{"formula": "titanium palladium boride TiPdB", "sg": "Cmcm, no. 63", "xc": "r²SCAN", "mean Bader charge on titanium atoms [e]": 1.56, "mean Bader charge on palladium atoms [e]": -0.62, "mean Bader charge on boron atoms [e]": -0.93}
{"formula": "K2SnS6O21", "sg": "P-3", "xc": "r²SCAN", "mean Bader charge on potassium atoms [e]": 0.93, "mean Bader charge on tin atoms [e]": 2.73, "mean Bader charge on sulfur atoms [e]": 3.97, "mean Bader charge on oxygen atoms [e]": -1.35}
{"formula": "roemerite (Fe3(SO4)4·14H2O)", "xc": "r2SCAN+U+rVV10", "mean Bader charge on iron atoms [e]": 1.91, "mean Bader charge on hydrogen atoms [e]": 0.65, "mean Bader charge on sulfur atoms [e]": 4.09, "mean Bader charge on oxygen atoms [e]": -1.34}
{"formula": "intermetallic Mg2Rh3Ga", "sg": "Cmmm, no. 65", "xc": "r²SCAN", "mean Bader charge on magnesium atoms [e]": 1.59, "mean Bader charge on rhodium atoms [e]": -1.23, "mean Bader charge on gallium atoms [e]": 0.51}
{"formula": "intermetallic BaMg7Zn5", "sg": "Imm2, no. 44", "xc": "r²SCAN", "mean Bader charge on barium atoms [e]": 0.91, "mean Bader charge on zinc atoms [e]": -1.63}
{"formula": "FeSi2O6", "sg": "C2/c, no. 15", "xc": "r2SCAN+U+rVV10", "mean Bader charge on iron atoms [e]": 2.00, "mean Bader charge on silicon atoms [e]": 3.35, "mean Bader charge on oxygen atoms [e]": -1.45}
{"formula": "NaRa4CuO4(CO3)2", "sg": "I-42m, no. 121", "xc": "r²SCAN", "mean Bader charge on sodium atoms [e]": 0.88, "mean Bader charge on radium atoms [e]": 1.63, "mean Bader charge on copper atoms [e]": 1.15, "mean Bader charge on carbon atoms [e]": 2.33, "mean Bader charge on oxygen atoms [e]": -1.32}
{"formula": "intermetallic NbRh4In3", "sg": "I4/mmm, no. 139", "xc": "r²SCAN", "mean Bader charge on niobium atoms [e]": 1.41, "mean Bader charge on rhodium atoms [e]": -0.78, "mean Bader charge on indium atoms [e]": 0.57}
{"formula": "barium calcium silicide BaCaSi", "sg": "Pnma, no. 62", "xc": "r²SCAN", "mean Bader charge on barium atoms [e]": 1.13, "mean Bader charge on calcium atoms [e]": 1.30, "mean Bader charge on silicon atoms [e]": -2.43}
{"formula": "intermetallic Mg4Au3", "sg": "R-3m, no. 166", "xc": "r²SCAN", "mean Bader charge on magnesium atoms [e]": 1.58, "mean Bader charge on gold atoms [e]": -2.10}
{"formula": "Ba4ZrRu3O12", "sg": "R-3m", "xc": "r²SCAN", "mean Bader charge on barium atoms [e]": 1.62, "mean Bader charge on zirconium atoms [e]": 2.61, "mean Bader charge on ruthenium atoms [e]": 1.74, "mean Bader charge on oxygen atoms [e]": -1.19}
{"formula": "thallium indium tantalum chloride TlIn2TaCl8", "sg": "P-1, no. 2", "xc": "r2SCAN+rVV10", "mean Bader charge on thallium atoms [e]": 0.79, "mean Bader charge on indium atoms [e]": 0.81, "mean Bader charge on tantalum atoms [e]": 2.57, "mean Bader charge on chlorine atoms [e]": -0.62}